Relaxed structures from a DFT study of Y on Al's site near the interface of amorphous Al2O3 on amorphous InGa3Zn2O8

They can include metastable forms and reference structures, such as a clean host or a free molecule. Learned potentials proposed many of the starting structures, and made any amorphous part.

A periodic cell (Al103Ga60In20O316YZn40), relaxed in HSE06:
540
Lattice="11 11 0 -11 11 0 0 0 25.3497" pbc="T T T"
Ga -2.626 3.919 0.216
O -3.134 9.362 0.217
O 7.863 9.37 0.218
Ga -2.635 14.954 0.221
O 0.277 9.902 0.273
O 0.271 20.91 0.27
In 2.529 3.898 0.407
In 2.519 14.903 0.404
O -5.383 7.192 0.721
O 5.597 7.197 0.668
Zn -3.456 11.306 0.694
Zn 7.533 11.313 0.693
Zn -7.416 11.688 0.679
Zn 3.587 11.694 0.673
Ga -1.415 9.081 0.911
Ga -5.461 16.245 0.936
Ga 5.532 16.239 0.943
Ga -1.421 20.094 0.924
Ga 3.448 7.34 0.972
Ga 3.423 18.338 0.984
O -2.036 5.476 1.124
O 3.685 5.47 1.111
O -2.06 16.509 1.141
O 3.676 16.472 1.115
In -0.008 6.185 1.247
O 1.52 7.719 1.17
O -5.212 14.191 1.189
O 5.774 14.185 1.195
In -0.029 17.2 1.235
O 1.501 18.727 1.178
O -2.008 2.846 1.594
O -2.023 13.877 1.594
O 0.344 0.991 1.74
Zn -0.058 2.881 1.665
O -7.726 10.119 1.735
O 3.284 10.128 1.735
O 0.335 11.999 1.734
O -8.033 13.309 1.68
O 2.962 13.313 1.672
Zn -0.077 13.885 1.663
Zn -9.575 9.721 1.889
Zn 1.442 9.698 1.878
O -2.021 10.541 2.129
O 8.979 10.553 2.137
O -4.721 11.354 2.178
O 6.274 11.359 2.181
O 0.761 4.474 2.35
O -1.127 7.794 2.307
O 0.733 15.492 2.341
O -1.128 18.814 2.327
Ga -4.951 13.098 2.603
Ga 6.032 13.1 2.61
Zn -2.701 6.413 2.729
O -7.078 7.817 2.747
O 3.937 7.828 2.739
O -5.02 5.508 2.776
O -5.014 16.524 2.768
Zn -2.696 17.429 2.77
O -3.753 7.998 3.081
O 7.237 8.015 3.069
Ga -0.717 11.382 3.128
Ga 10.283 11.399 3.142
Zn -2.303 3.66 3.273
Ga -5.389 7.29 3.294
Ga 5.611 7.295 3.315
Zn -2.33 14.696 3.271
Ga -7.158 9.881 3.445
Ga 3.851 9.889 3.446
In -3.715 10.005 3.449
In 7.282 10.016 3.455
Ga -8.172 13.03 3.468
Ga 2.818 13.028 3.454
O 0.372 9.838 3.573
O 0.374 20.859 3.603
O -6.34 13.542 3.847
O 0.943 6.727 3.87
Ga -0.291 8.079 3.938
O -3.709 13.448 3.916
O 7.27 13.449 3.927
O 4.645 13.545 3.855
Zn -6.234 15.574 3.881
Zn 4.76 15.587 3.902
O 0.935 17.742 3.893
Ga -0.291 19.103 3.96
Ga 1.284 4.811 4.092
O -8.13 11.361 4.13
O 2.863 11.365 4.127
Ga 1.251 15.831 4.076
O -0.994 1.85 4.298
O -2.314 5.248 4.267
Zn 2.794 7.148 4.271
O -0.991 12.829 4.278
O -2.315 16.256 4.306
Zn 2.791 18.144 4.283
O -5.581 9.742 4.36
O 5.418 9.777 4.381
O 1.786 2.966 4.607
O 3.115 5.237 4.649
O 1.753 13.965 4.573
O 3.089 16.222 4.66
O -2.39 10.677 4.931
O 8.611 10.681 4.937
O -8.045 8.921 5.005
O 2.958 8.923 5.001
O -5.85 7.203 5.129
O 5.155 7.237 5.136
Zn 1.595 10.34 5.097
Zn -9.388 10.356 5.135
Ga -2.699 12.524 5.194
Ga 8.297 12.524 5.192
O -0.98 8.024 5.603
Ga -5.538 13.459 5.561
Ga 5.472 13.461 5.558
O -5.09 15.255 5.594
O 5.88 15.27 5.607
O -0.969 19.044 5.635
O 0.521 4.709 5.822
O 0.513 15.702 5.816
Ga -6.378 8.834 5.935
Zn -0.301 13.906 5.854
Zn -0.34 2.944 5.957
Ga 4.616 8.859 5.951
In -3.227 5.019 6.145
O -4.363 12.164 6.101
O 6.645 12.178 6.137
In -3.198 15.983 6.213
Zn 4.806 5.844 6.358
Zn 4.771 16.876 6.423
O -2.293 2.896 6.457
O -2.246 13.857 6.484
In 2.426 14.867 6.515
In 2.392 3.847 6.6
Zn -0.267 6.349 6.56
Zn -0.256 17.346 6.576
In -1.889 9.575 6.672
In 9.093 9.579 6.691
O 0.567 10.304 6.671
O -6.965 13.448 6.736
O 4.043 13.457 6.736
O 0.597 21.329 6.722
O -6.445 10.422 6.95
O 4.533 10.45 6.974
O -3.9 9.163 7.22
O 7.08 9.173 7.209
O -1.858 5.763 7.412
O 1.323 7.072 7.443
Ga -4.684 10.808 7.354
Ga 6.299 10.817 7.387
O 0.953 13.472 7.441
O 0.894 2.548 7.549
O -1.815 16.745 7.464
O 1.297 18.087 7.486
O -4.692 17.02 7.611
O 3.657 5.094 7.71
O -4.714 5.991 7.656
O -6.778 8.026 7.739
O 3.59 16.099 7.737
O 4.221 8.06 7.762
Ga 0.855 8.761 7.751
Zn 1.494 11.595 7.755
Zn -9.599 11.703 7.797
Ga 0.851 19.785 7.792
O -2.145 11.26 8.066
O 8.826 11.268 8.061
O -0.892 8.842 8.423
Ga -6.564 12.89 8.431
Ga 4.433 12.934 8.446
In 7.996 13.23 8.399
In -2.963 13.211 8.465
O -0.898 19.913 8.496
Zn 2.906 6.722 8.624
Ga -7.141 9.767 8.612
Ga 3.858 9.791 8.65
O -4.876 12.143 8.68
O 6.114 12.175 8.703
Zn 2.841 17.712 8.709
In -4.84 7.814 8.764
In 6.179 7.812 8.756
O -7.864 11.692 8.816
O 2.027 9.552 8.875
O 3.147 11.745 8.871
Ga -5.551 15.822 8.898
O -8.936 9.439 8.954
O -3.865 14.997 8.992
Ga 5.424 15.836 8.958
O -3.914 3.983 9.129
Zn -2.242 5.118 9.164
Ga 0.359 13.737 9.207
Zn -2.206 16.119 9.224
O -1.429 3.197 9.413
Ga 0.369 2.802 9.491
O -1.358 14.215 9.529
O -5.532 9.688 9.603
O 5.489 9.704 9.591
O -6.454 14.264 9.633
O 0.26 0.856 9.719
O 1.784 4.021 9.694
Ga 9.602 10.921 9.743
O 0.248 11.874 9.69
O 4.459 14.304 9.656
Ga -1.52 7.893 9.847
Ga -1.416 10.95 9.769
O 4.922 6.281 9.947
O -3.23 7.277 9.948
O 1.584 14.942 9.859
Ga -1.502 18.915 9.918
O -6.165 6.303 9.969
O -3.221 18.334 9.97
O -0.909 6.229 10.25
Zn -9.028 11 10.325
Zn 1.932 11.075 10.348
O -0.944 17.239 10.367
O 2.203 6.984 10.536
Zn -4.702 11.231 10.541
Zn 6.295 11.226 10.559
O -2.785 12.015 10.553
O 8.226 11.954 10.59
O 2.096 17.878 10.657
Ga 3.134 3.337 10.804
Ga 3.059 14.342 10.841
O -1.246 9.459 10.925
In 0.833 5.465 10.977
O -1.202 20.479 10.995
In 0.706 16.384 11.208
O -7.994 9.746 11.337
O 3.014 9.833 11.298
O -8.501 12.697 11.424
In -1.912 2.615 11.544
O 0.079 3.432 11.484
O 2.44 12.738 11.533
Zn -3.16 6.314 11.722
Ga 4.459 6.354 11.735
In -1.856 13.591 11.68
Zn -3.179 17.308 11.731
Ga 2.231 8.311 11.841
Ga 4.414 17.348 11.774
Ga 2.189 19.25 11.91
O 3.625 4.645 12.022
O -5.645 11.965 12.09
O 5.333 11.991 12.072
O -0.046 14.546 12.064
O -2.842 15.441 12.135
O 3.538 15.652 12.056
O -2.639 4.483 12.257
O -4.932 6.861 12.414
O 6.077 6.925 12.414
Zn 3.678 11.147 12.547
Zn -7.211 10.984 12.559
Ga 1.258 1.41 12.797
Ga -1.157 9.076 12.76
O -0.701 12.047 12.812
Ga 1.078 12.496 12.819
Ga -1.152 20.061 12.827
O -0.599 1.411 12.936
O 3.511 7.482 12.931
O -2.515 7.822 12.926
O 0.646 8.363 12.909
O 0.745 5.691 13.028
O 3.487 18.451 13.005
O -2.511 18.836 12.969
O 0.611 19.298 12.99
O 0.645 16.627 13.311
Ga -4.796 12.831 13.432
Ga 6.191 12.829 13.417
Ga 6.74 8.25 13.549
O -8.969 10.917 13.511
O 1.978 11.022 13.535
Ga -4.27 8.166 13.583
O -2.958 13.076 13.606
O 8.035 13.144 13.622
O 5.951 14.64 13.609
Y -0.016 3.848 13.714
O -5.008 14.632 13.736
O -4.455 9.967 13.816
O 6.585 10.047 13.81
Al 0.124 15.038 13.826
Zn -6.91 15.086 13.779
Al -3.179 15.088 13.834
Zn 4.086 15.125 13.797
Al -3.311 4.145 13.87
O 1.756 2.7 13.953
O 1.354 13.781 14.041
Al 0.772 7.024 14.115
Al 0.688 18.046 14.283
O -1.313 9.978 14.352
O 9.727 10.083 14.365
Ga -1.554 11.919 14.566
Ga 9.4 11.981 14.561
O -1.48 14.998 14.588
O -3.688 5.672 14.781
Al 3.768 7.51 14.763
O -3.49 16.618 14.789
O -1.746 4.347 14.87
Al -7.275 7.494 14.854
O 4.234 5.717 14.997
O 4.161 16.691 15.042
O -0.641 7.163 15.14
O -5.267 7.623 15.145
O 5.782 7.628 15.097
O -7.583 9.293 15.128
O 3.391 9.285 15.101
O -5.441 12.329 15.147
O 5.531 12.369 15.134
O 2.118 6.823 15.19
Al 2.004 10.431 15.179
Al -8.939 10.456 15.194
Al -4.503 10.797 15.339
Al 6.482 10.844 15.349
O 2.066 17.811 15.293
O -0.692 18.312 15.312
O 3.29 14.412 15.53
O 3.415 3.458 15.6
Al -2.152 6.251 15.59
Al -5.099 16.803 15.628
O -0.519 2.116 15.668
Al -5.205 5.824 15.727
Al -1.033 8.86 15.738
Al 1.711 2.599 15.785
O 0.992 4.308 15.828
Al 1.484 13.495 15.822
Al -2.25 17.525 15.766
Al 2.605 5.19 15.864
O -2.901 11.34 15.906
O 8.081 11.389 15.934
O -0.444 12.891 15.867
O 0.815 15.278 15.884
Al 2.509 16.125 15.871
Al -1.041 20.036 15.88
O 0.634 9.595 16.038
O 0.676 20.686 16.043
O -2.645 8.056 16.062
O 2.285 11.931 16.054
O -8.679 11.963 16.053
O -2.715 19.278 16.089
Al -6.093 13.696 16.194
Al 4.787 13.682 16.2
Al -1.125 14.566 16.37
Al -1.311 3.557 16.494
O 5.747 9.81 16.537
O 5.806 15.119 16.512
O -5.109 15.151 16.508
O -5.193 9.763 16.565
Al -4.296 8.176 16.754
Al 6.614 8.239 16.762
Al -6.865 9.317 16.775
Al 4.086 9.337 16.753
O -1.938 16.185 16.924
O -6.949 7.606 17.019
O 4.13 7.632 17.044
O -2.827 13.86 16.956
O -2.047 5.209 17.08
O 8.067 13.873 17.075
O -4.205 17.404 17.156
O -4.364 6.359 17.275
Al -3.585 15.415 17.365
Al -3.718 4.45 17.459
Al -2.929 12.193 17.469
Al 8.015 12.192 17.528
O 2.658 5.34 17.614
O -8.055 10.191 17.617
O 2.889 10.164 17.616
O 2.627 16.283 17.614
O -6.581 12.932 17.667
O 4.367 12.899 17.678
O 1.648 2.589 17.765
Al 1.125 9.592 17.795
O 1.618 13.562 17.774
Al 1.184 20.627 17.781
Al -8.222 12.025 17.915
Al 2.728 11.99 17.924
O -0.589 3.47 18.19
Al 2.95 6.995 18.176
O -0.589 14.48 18.201
Al 2.902 17.953 18.162
O 1.469 18.962 18.235
O -0.708 20.139 18.152
Al 1.276 4.371 18.314
O 1.482 7.938 18.255
O -0.685 9.102 18.274
O -4.356 11.616 18.338
O 6.606 11.587 18.372
O 9.489 11.84 18.448
Al 1.263 15.325 18.361
O -4.016 8.543 18.478
O 6.927 8.539 18.492
O -1.543 11.818 18.495
Al 0.01 12.808 18.543
Al 0.055 1.831 18.558
O 0.176 5.74 18.585
O -9.992 11.234 18.586
O 0.978 11.218 18.591
O 0.216 16.739 18.616
Al -3.656 17.839 18.937
Al -1.474 5.09 18.994
Al -3.673 6.844 18.995
Al -0.175 7.444 19.013
Al -1.439 16.071 18.958
Al -0.165 18.454 18.967
O -3.392 15.791 19.08
O -1.912 17.873 19.075
O -3.45 4.784 19.173
O -1.936 6.866 19.204
Al 5.196 12.519 19.234
Al -5.757 12.552 19.214
Al 9.576 10.288 19.349
Al -4.518 10.06 19.388
Al -1.45 10.265 19.392
Al 6.457 10.029 19.468
O -6.182 9.355 19.632
O 4.767 9.357 19.615
O -7.506 11.936 19.662
O 3.458 11.902 19.682
O 3.564 6.802 19.796
O 3.528 17.799 19.783
O 1.966 4.278 20.064
O 6.057 6.438 20.093
O -4.972 6.457 20.144
O -4.93 13.907 20.134
O 6.008 13.898 20.148
O 1.971 15.246 20.082
O 8.086 10.148 20.224
O 0.592 1.915 20.26
O -2.952 10.104 20.252
O 0.563 12.911 20.253
Al -9.893 11.164 20.483
Al 1.071 11.164 20.489
Al -4.76 15.697 20.525
Al -6.018 7.846 20.647
Al 4.992 7.838 20.606
O -8.791 9.749 20.593
O 2.154 9.732 20.603
O -5.203 11.464 20.625
Al 6.206 15.701 20.556
O -1.112 4.674 20.699
O 0.289 7.465 20.721
Al 3.834 10.433 20.691
Al -7.11 10.48 20.672
O 5.787 11.448 20.653
O -1.132 15.713 20.682
O 0.271 18.512 20.686
Al 3.04 5.501 20.833
O -0.486 10.373 20.822
Al 3.019 16.5 20.834
O -0.447 21.357 20.778
Al 1.422 3.054 21.244
Al 1.391 14.037 21.257
O 4.463 4.588 21.38
O 4.444 15.608 21.411
Al 1.814 8.149 21.55
O 6.367 8.673 21.473
Al -4.332 12.811 21.486
Al 6.648 12.812 21.485
Al 0.126 16.84 21.534
Al 1.814 19.158 21.535
Al 0.158 5.803 21.57
O -4.68 8.624 21.615
O -7.326 8.2 21.89
O 3.696 8.25 21.869
Al -3.303 9.578 21.905
Al 7.725 9.618 21.879
O 1.878 17.256 21.933
O 1.925 6.259 21.959
O -2.657 13.35 21.978
O 8.324 13.357 21.961
O -3.723 15.879 22.029
Al -2.065 4.212 22.144
O -3.743 4.879 22.054
Al -2.04 15.213 22.146
O -8.21 13.446 22.244
O -9.887 11.414 22.277
O 1.099 11.422 22.286
O 2.767 13.459 22.265
O 0.556 4.008 22.408
O 0.488 14.987 22.397
O -6.99 10.932 22.482
O 3.989 10.938 22.489
Al -0.284 10.192 22.612
Al -0.273 21.2 22.591
O -1.815 9.057 22.729
Al -6.769 14.386 22.657
Al 4.215 14.387 22.667
O -1.805 20.079 22.712
O -1.125 6.013 22.792
O 7.203 11.124 22.847
O -5.284 13.453 22.845
O -1.129 17.048 22.772
O -3.807 11.112 22.851
O 5.701 13.447 22.853
O 0.906 8.841 23.046
Al -8.418 11.828 23.045
O 0.904 19.842 23.037
Al 2.568 11.834 23.051
O 5.097 6.425 23.361
Al -4.342 16.782 23.428
Al -4.353 5.778 23.456
O -5.919 6.409 23.451
Al -1.667 7.47 23.547
Al -6.709 7.928 23.489
Al 4.292 7.933 23.468
Al -5.534 10.812 23.521
Al 5.465 10.833 23.502
Al -2.474 12.37 23.467
Al 8.537 12.4 23.462
Al -1.666 18.494 23.537
O -1.672 3.731 23.925
O -0.975 11.486 23.885
O 10.034 11.5 23.865
O -1.683 14.782 23.944
O -3.341 7.118 24.033
O -3.343 18.135 24.005
Al 0.091 3.977 24.067
O 5.486 9.158 24.089
Al 0.082 14.981 24.07
O -5.539 9.156 24.15
O -6.887 14.491 24.413
O 4.107 14.487 24.424
O 2.97 8.037 24.626
O 2.958 19.038 24.638
O -8.846 11.565 24.695
O 2.149 11.568 24.703
O -4.3 4.591 24.835
Al 1.131 8.396 24.78
Al -5.235 13.589 24.766
Al 5.761 13.593 24.771
O -4.304 15.611 24.823
Al 1.125 19.406 24.78
O -5.836 11.868 24.898
O 5.174 11.863 24.902
O -3.421 12.912 24.867
O 7.58 12.922 24.867
O 0.97 5.155 25.018
O -0.651 7.707 24.984
Al 6.655 8.207 25.037
O 0.964 16.162 25.012
O -0.663 18.721 24.985
O 0.569 2.605 25.071
Al -4.348 8.194 25.059
O 0.559 13.608 25.071
Al 0.443 0.765 25.219
Al 0.439 11.764 25.224
